Computed values

La3Ge2Cl (space group Immm) | r2SCAN | mean Bader charge (La): 1.53 e | mean Bader charge (Ge): -1.85 e | mean Bader charge (Cl): -0.90 e
tetragonal Sr₂ZnO₂BrCl (space group I4mm) | r2SCAN | mean Bader charge (Sr): 1.59 e | mean Bader charge (Zn): 1.24 e | mean Bader charge (O): -1.41 e | mean Bader charge (Br): -0.79 e | mean Bader charge (Cl): -0.81 e
Np2AmO6 (space group P-3m1) | r2SCAN+U | mean Bader charge (Np): 2.59 e | mean Bader charge (Am): 2.32 e | mean Bader charge (O): -1.25 e
Ca3Ge3Si (space group C2/m) | r2SCAN | mean Bader charge (Ca): 1.34 e | mean Bader charge (Ge): -1.15 e | mean Bader charge (Si): -0.56 e